Simulation summary

* platinum dialuminide [Fm-3m], K on the Al site (K<sub>Al</sub>): PBEsol on r²SCAN geometries (remark: not checked against measurements) defect formation energy of dissolved K, chemical potentials fixed by bulk K and bulk Al 3.73 eV
* dimolybdenum nitride [I4<sub>1</sub>/amd], Bi on the N site (Bi<sub>N</sub>): r2SCAN (remark: not checked against measurements; the host's order may not be its lowest; the perfect host can distort, which makes this less sure; the ideal crystal is unstable in this method) solution energy of Bi relative to bulk Bi and N<sub>2</sub> 10.37 eV
* ZrC [Fm-3m], Ge on C's site: optB86b-vdW on r²SCAN geometries (remark: not checked against measurements) solution energy of Ge relative to bulk Ge and diamond 2.66 eV
* titanium diboride [P6/mmm], Li on the Ti site (Li<sub>Ti</sub>): optB86b-vdW on r²SCAN geometries (remark: not checked against measurements; may not be converged with the cell's size) defect formation energy of dissolved Li, chemical potentials fixed by bulk Li and bulk Ti 3.13 eV
* wolfram [Im-3m], substitutional Hf (Hf<sub>W</sub>): RPBE on r²SCAN geometries (remark: not checked against measurements) Hf defect formation energy (reference: elemental bulk Hf) -0.10 eV
* niobium subnitride [P-31m], Sn on the N site (Sn<sub>N</sub>), the lowest of the inequivalent sites: optB86b-vdW on r²SCAN geometries (remark: not checked against measurements) solution energy of Sn relative to bulk Sn and N<sub>2</sub> 9.15 eV
* As<sub>2</sub>Se<sub>3</sub> with an amorphous structure, one H2O molecule, at one cell's lowest site, centred 2.62 Å from the nearest atom of the undisturbed glass, closest contact H to Se 2.44 Å: r²SCAN on r²SCAN+rVV10 geometries (remark: not checked against measurements; a learned potential made the glass) E<sub>sol</sub> (vs. free gas, < 0 if bound) -0.32 eV
* Ni<sub>2</sub>Al<sub>3</sub> [P-3m1], W on the Ni site (W<sub>Ni</sub>), rich limits set by the pure elements or spontaneous vacancies, ignoring other compounds: optB86b-vdW on r²SCAN geometries (remark: not checked against measurements) solution energy of W under Ni-rich conditions, relative to bulk W 3.68 eV, solution energy of W under Al-rich conditions, relative to bulk W 2.14 eV